We ran PBE0-D3(BJ)/SMD//B3LYP-D4 on the reaction of H2O with SiBr(SiH3)3 in water to give HBr and Si(OH)(SiH3)3 (1 M in pure H2O, no dissociation, no explicit solvent waters) (remark: checked against only a few measurements) and found that its free energy of reaction ΔGr (T = 25 °C) is 33.8 kJ/mol.
When the aqueous reaction Cl2 + GeH2(SiH3)2 → SiH3Cl + GeH2Cl(SiH3) (undissociated molecules at 1 mol/L in pure water, no explicit solvent) is calculated with PBE0-D3(BJ)/SMD//B3LYP-D4 (remark: checked against only a few measurements), the free energy of reaction ΔGr (T = 25 °C) is -316.2 kJ/mol.
We ran DLPNO-CCSD(T)/CBS//B3LYP-D4 plus ωB97M-V/SMD solvation on the reaction of H2O with GeHF(SiH3)2 in water to give H2 and GeF(OH)(SiH3)2 (1 M in pure H2O, no dissociation, no explicit solvent waters) (remark: checked against only a few measurements) and found that its free energy of reaction ΔGr (T = 25 °C) is -11.8 kJ/mol.
We ran DLPNO-CCSD(T)/CBS//B3LYP-D4 plus ωB97M-V/SMD solvation on the reaction of HF with Ga(OH)2(AsH2)(H2O) in water to give AsH3 and GaF(OH)2(H2O) (1 M in pure H2O, no dissociation, no explicit solvent waters) (remark: checked against only a few measurements; the continuum hydrates HF too weakly) and found that its free energy of reaction ΔGr (T = 25 °C) is -40.4 kJ/mol.